DFT results

At the r2SCAN+rVV10 and r2SCAN level, TeSe3O (P1) shows a largest shear thickness coupling k2 of 38.3 %, a largest clamped film e31f of 0.99 C/m² and a largest harvesting figure of 5.1 GPa.

According to r²SCAN, LaCrOS2 (Pnma) has an isochoric specific heat at 298 K of 0.400 J/(g K).